{"formula": "Rb2Cu2ZrS4", "sg": "C2/m", "case": "(010) surface, 3.8 Å film", "xc": "PBEsol", "electron affinity χ [eV]": 1.99}
{"formula": "cobaltite (CoAsS)", "case": "(010) facet, film thickness 11.0 Å", "xc": "r²SCAN+rVV10", "electron affinity χ [eV]": 4.82}
{"formula": "(110)-oriented IrPbNaH₆ surface", "sg": "F4̄3m, no. 216", "case": "film thickness 7.8 Å", "xc": "HSE06", "electron affinity χ [eV]": 2.55}
{"formula": "(010)-oriented Ge₅Si surface", "sg": "P2₁/m, no. 11", "case": "film thickness: 8.0 Å, termination: H", "xc": "r2SCAN", "electron affinity χ [eV]": 3.14}
{"formula": "(010)-oriented Sn₂PbK₂Se₄ surface", "sg": "C2/m, no. 12", "case": "film thickness 6.2 Å", "xc": "r2SCAN", "electron affinity χ [eV]": 3.20}
{"formula": "(100)-oriented In₂TeS₄ surface", "sg": "I4/m, no. 87", "case": "film thickness 14.5 Å", "xc": "SCAN", "electron affinity χ [eV]": 4.59}
{"formula": "(010)-oriented SnCdO₃ surface", "sg": "P2₁/m, no. 11", "case": "film thickness 11.4 Å", "xc": "HSE06", "electron affinity χ [eV]": 4.39}
{"formula": "Ag2CuPS4", "sg": "I-4", "case": "(100) surface, 8.3 Å film", "xc": "HSE06", "electron affinity χ [eV]": 3.76}